H-capped Si₀.₅Ge₀.₅(100)-(2×1) surface (one H per dimer atom) in which 4.9 H per nm² have been exchanged for F, recoil ejection of SiF2 from the surface, kick along the outward normal to the group SiF2 as a whole, which has 2 Si-Si bonds to the surface and whose Si lies 3.01 Å below the highest atom, 1.22 nm² cell at 0 K | r²SCAN | mean length of its Si–Si bonds with the surface prior to the kick 2.34 Å | mean r(Si-F) in the group before the kick 1.61 Å | total Bader charge of the group before recoil -0.30 e
(2×1)-reconstructed Si(100) surface with one Cl per dimer atom, of which 0.8 per nm² are then replaced with F, recoil ejection of SiF from the surface, kick along the outward normal to the group SiF as a whole, which has 3 Si-Si bonds to the surface and whose Si lies 1.95 Å below the highest atom, 1.18 nm² cell at 0 K | r²SCAN | mean length of its Si–Si bonds with the surface prior to the kick 2.37 Å | Si–F distance inside the group before the recoil kick 1.61 Å | total Bader charge of the group before recoil -0.02 e